| crystal | symmetry | case | method | remark | substitution energy [eV] |
|---|---|---|---|---|---|
| AgGaLa$_6$ | C2/m, No. 12 | Pt-for-Ag substitution (Pt$_\text{Ag}$), 1 in 4 | OFR2 | doubtful: it includes the strain energy of another functional's geometry | -1.66 |
| LaSbSn$_2$ | P4/mmm, No. 123 | As-for-Sb substitution (As$_\text{Sb}$), 1 in 8 | PBEsol | - | 0.00 |
| WAl5 | C2/c | Ta substituting for W, 1 in 6 | SG4 | doubtful: it includes the strain energy of another functional's geometry | -0.41 |
| In$_2$N$_7$Sc$_3$Y$_2$ | R3m, No. 160 | Zr-for-Sc substitution (Zr$_\text{Sc}$) (site 3 of 3), 1 in 9 | optB88-vdW | doubtful: it includes the strain energy of another functional's geometry | 0.17 |
| BeLi$_2$SiTe$_4$ | I-4, No. 82 | B-for-Be substitution (B$_\text{Be}$), 1 in 4 | PET-OMat-S (machine-learned potential) | - | 2.19 |
| As$_3$La$_8$PtTe$_4$ | R-3m, No. 166 | S-for-Te substitution (S$_\text{Te}$) (site 1 of 2), 1 in 8 | PBEsol | - | -0.69 |
| Ga$_2$Te$_5$ | I4/m, No. 87 | Cl-for-Ga substitution (Cl$_\text{Ga}$), 1 in 8 | PET-OMAD-S+D3(BJ) (machine-learned potential) | - | 1.47 |
| ordered In$_{0.6}$Ga$_{0.4}$As$_{0.2}$Sb$_{0.8}$ | C2, No. 5 | Ge-for-Ga substitution (Ge$_\text{Ga}$) (site 2 of 2), 1 in 6 | HSE06 | doubtful | 1.34 |
| Co$_3$Ti$_4$ | R-3, No. 148 | Sc-for-Ti substitution (Sc$_\text{Ti}$) (next to 7 Co and 7 Ti), 1 in 16 | BEEF-vdW | doubtful: it includes the strain energy of another functional's geometry | 0.18 |
| Sc5SiS4 | I4/m | Al substituting for Si, 1 in 4 | r2SCAN+rVV10 | - | 1.80 |
| B$_2$CsO$_6$Ta | Pmn2$_1$, No. 31 | Re-for-Ta substitution (Re$_\text{Ta}$), 1 in 4 | r2SCAN+D3(BJ) | doubtful: it includes the strain energy of another functional's geometry | 6.12 |
| BaNbNiAs2 | I-4m2 | Bi substituting for As, 1 in 10 | PBEsol | - | 1.61 |
| Al$_8$Mo$_3$ | C2/m, No. 12 | Sb-for-Mo substitution (Sb$_\text{Mo}$) (11-fold site), 1 in 9 | r2SCAN+SOC | - | 3.62 |
| Al2SiSe | I-42d | P substituting for Si, 1 in 8 | HSE06 | - | -0.51 |
| Sc4ZrZn | P4/mmm | Ag substituting for Zn, 1 in 4 | PBEsol | - | 0.31 |
| arsenopyrite-type IrN$_2$ | - | B-for-N substitution (B$_\text{N}$) (site 1 of 2), 1 in 24 | HSE06 | doubtful: the cell isn't fully relaxed | 0.22 |